{"compound": "H_i near the a-HfO2/a-In3GaZn2O8 interface", "system": "3.0 Å into the amorphous In3GaZn2O8 from interface 1, bonded to 1 O at charge +1, bonded to 1 Hf + 1 Zn at charge -1", "method": "HSE06", "remark": "one site in one model; one charge is only metastable; the glass itself may hold the carrier; its depth differs with its charge; this method missed its lab check", "thermodynamic charge-state transition energy (+1/-1) measured from the valence band top of amorphous In3GaZn2O8 [eV]": 3.22, "thermodynamic transition level (+1/-1), energy below the conduction band minimum of amorphous In3GaZn2O8 [eV]": -0.96, "thermodynamic charge-state transition energy (+1/-1) measured from the valence band top of amorphous HfO2 [eV]": 3.52, "thermodynamic transition level (+1/-1), energy below the conduction band minimum of amorphous HfO2 [eV]": 2.04}